Calculated properties

trigonal BaCu$_{2}$GeS$_{4}$ (space group P3$_{1}$21, No. 152) | r²SCAN | calculated density: 4.47 g/cm³ | energy above the lowest-energy combination of other phases: -3 meV/atom | E$_{coh}$: 4.16 eV per atom; vs experimental value: BaCu2GeS4 (trigonal): density = 4.32 g/cm³ (directly measured, not X-ray)
CoPd3Si8 (space group Pm-3m), (111) surface, no spin | PBEsol | E$_{vac}$ − E$_{F}$: 4.83 eV
tetragonal ordered Cd$_{0.5}$Zn$_{0.5}$Te (space group I-42d, No. 122) | HSE06+D3 | calculated direct band gap: 2.00 eV | calculated band gap including spin-orbit coupling: 1.70 eV | calculated density: 5.93 g/cm³ | energy above the lowest-energy combination of other phases: 4 meV/atom
orthorhombic Fe$_{3}$Pt$_{13}$ (space group Amm2, No. 38), (010) facet | r²SCAN | E$_{surf}$: 1.60 J m-2
monoclinic YTa(PO$_{4}$)$_{2}$(SeO$_{4}$) (space group Cc, No. 9) | r²SCAN | net magnetic moment μ: 0.00 μ_B/atom
rhombohedral Mg$_{8}$Mn$_{3}$O$_{11}$ (space group R-3m, No. 166) | r²SCAN | bulk elastic modulus: 165 GPa
monoclinic Ag$_{5}$Se$_{3}$ (space group C2/m, No. 12) | r²SCAN | ΔH$_{f}$: -0.08 eV per atom
monoclinic Cd(C$_{4}$H$_{4}$N$_{2}$)(SCN)$_{2}$ (space group C2/m, No. 12) | r2SCAN+D4 | mean atomic volume: 13.8 Å^3/atom
Zn5Te4Se (space group P3m1), interstitial Br | r2SCAN+rVV10 | ΔV on adding one Br atom: 32.2 Å³ | Br-induced change in net cell magnetic moment (one atom added): 0.50 μB
hexagonal SmNiAs (space group P-6m2, No. 187), (10-11) facet | RPBE | E$_{ad}$ of H using RPBE: -0.93 eV | energy of adsorption of CH$_{3}$ (GGA-RPBE): 0.03 eV | RPBE-calculated ΔE$_{ads}$(H) − ΔE$_{ads}$(CH$_{3}$): -0.96 eV
orthorhombic BaAg$_{2}$In$_{2}$ (space group Pnma, No. 62), (111) facet | r²SCAN | E$_{vac}$ − E$_{F}$: 3.10 eV
tetragonal Ga$_{4}$SnBi$_{2}$Te (space group I-42m, No. 121) | r2SCAN+rVV10 | mean atomic volume: 30.5 Å^3/atom
MgZnTeSe (space group R3m) | r²SCAN | calculated VBM–CBM gap: 2.17 eV
hexagonal Hf$_{2}$BBi (space group P6$_{3}$/mmc, No. 194), $\mathrm{N_{i}}$ | r²SCAN | binding energy of a single interstitial N atom: 0.96 eV | ΔV on adding one N atom: 8.9 Å³ | N-induced change in net cell magnetic moment (one atom added): 0.00 μB
Cd2B2O5 (space group P-1), neutral Cd vacancy | r²SCAN | ΔM$_{tot}$ per vacancy: 2 μB
ScMoO4 (space group Pbcn), (010) surface | r2SCAN+U | adsorption energy of atomic hydrogen on a surface anion: -0.56 eV